Calculated properties

- the Al adatom on Al/Au-terminated fluorite AuAl2(110), ideal cut: r2SCAN (remark: not checked against measurements; this ideal face wouldn't be stable in equilibrium) effective formation energy (against the bulk, stoichiometric crystal at 300 °C) -0.04 eV